Calculated properties

According to transition-state theory on ωB97M-V//r2SCAN+rVV10, the reaction Ni(CO)4 → Ni(CO)3* + CO (neutral ligand's displacement) on α-cristobalite SiO2(101) with 4.9 single silanols per nm² (1.63 nm² cell) (remark: not checked against measurements) has a log10 of the rate coefficient in s⁻¹ for crossing the barrier out of the adsorbed state at 300 °C of 5.6 and a log10 of the rate coefficient in s⁻¹ for crossing the barrier out of the adsorbed state at 400 °C of 6.8.
At the transition-state theory on rev-vdW-DF2//r2SCAN+rVV10 level, the reaction PH2C(CH3)3(g) → PHC(CH3)3* + H* (dissociative adsorption) at the two atoms of one dimer (bare Ge and bare Ge) on adsorbate-free Ge(001)-(2×1) (A = 2.56 nm² per surface cell) (remark: r2SCAN+rVV10 missed its lab check on barriers) shows a log10 of the rate coefficient in s⁻¹ for crossing the barrier out of the adsorbed state at 300 °C of 5.9, a log10 of the rate coefficient in s⁻¹ for crossing the barrier out of the adsorbed state at 400 °C of 7.0 and a log10 of the rate coefficient in s⁻¹ for crossing the barrier out of the adsorbed state at 500 °C of 7.7.
At the transition-state theory on r2SCAN+rVV10 level, the reaction SiH2* → SiH* + H* (decomposition of an adsorbed fragment; the group's H moves to a surface Si atom that is two bonds from its site) bridging the two atoms of one dimer (Si and Si) on otherwise adsorbate-free Si(001)-2×1 at +1.5% in-plane strain (A = 2.44 nm² per surface cell) (remark: this method missed its lab check on barriers; the path was followed in a higher electronic state) shows a lg(k/s⁻¹) at 400 °C of 5.2, a lg(k/s⁻¹) at 600 °C of 7.0, a lg(k/s⁻¹) at 800 °C of 8.1 and a lg(k/s⁻¹) at 1000 °C of 8.9.